Computed values

compound, symmetry, case, theory, lattice thermal conductivity (a) [W/(m K)], lattice thermal conductivity (b) [W/(m K)], lattice thermal conductivity (c) [W/(m K)]
CaAl2As2O7, R32, at a temperature of 600 K, r2SCAN meta-GGA, 3.1, 3.1, 2.5